| formula | symmetry | functional | remark | ΔE_mix vs. Pm Ge4SeTe3 and Pm Ge4SeS3 [meV atom⁻¹] |
|---|---|---|---|---|
| monoclinic Ge4SeTeS2 | Pm | LDA | doubtful: it includes the strain energy of another functional's geometry | 33.90 |